{"formula": "VAl2", "sg": "P6/mmm", "xc": "HSE06", "remark": "without LO-TO splitting", "highest zone-center phonon [cm-1]": 398}
{"formula": "C1 F1 O3 Rb1 Tl2", "sg": "P21/m", "xc": "PBEsol", "remark": "doubtful: the cell and its end members may not have kept one structure", "energy of mixing from Tl3CO3F and Rb3CO3F in the P63/m structure [meV/atom]": -13.82}